Simulation summary

Crystal & System & Method & Remark & Ionization potential [eV] \\
\hline
InGaS2 & sheet & GGA-PBE & - & 6.34 \\
antimony trisulfide & 2D form, on the lattice of Sb2Se3 & GGA-PBE & - & 5.58 \\
SnHfS2Se2 & 2D form, -2% uniaxial strain in its plane, at right angles to a shortest lattice vector & MS2 & doubtful & 6.22 \\
Pb3Ge5S3Se5 & sheet & GGA-PBE & doubtful & 5.02 \\
gallium(II) sulfide & 2D form, +3% biaxial strain in its plane & rev-vdW-DF2 & doubtful: the cell isn't fully relaxed & 6.07 \\
ordered GaTe0.5Se0.5 & 2D form, +3% biaxial strain in its plane & LDA & doubtful & 5.92 \\
ordered Hf0.5Zr0.5Se2 & 2D form, +2% uniaxial strain along a shortest lattice vector & LDA & - & 5.62 \\
GeBiSbTe4 & 2D form, -0.5% biaxial strain in its plane & revPBE & doubtful & 5.13 \\
CdTeMoO6 & 2D form, +3% uniaxial strain in its plane, at right angles to a shortest lattice vector & PBE0@PBE & - & 9.31 \\
PbBi2Te4 (lead bismuth telluride) & 2D form & HSE & - & 5.78 \\
La2GeBr2 & 2D form, +1.6% biaxial strain in its plane & HSE06@PBE & - & 4.81 \\
Bi2Se2Te & sheet, +1.5% biaxial strain in its plane & PBE+D3(BJ) & - & 5.96 \\